Computed values

- Al3PAs2 in P3m1: GGA-PBE calculated band gap 1.5 eV